First-principles data

Formula & Symmetry & System & Theory & Remark & Substitution energy [eV] \\
\hline
Pt2Al3 & P-3m1 & Zn substituting for Al (11-fold site), 1 in 27 & DFT-PBEsol & doubtful & 0.81 \\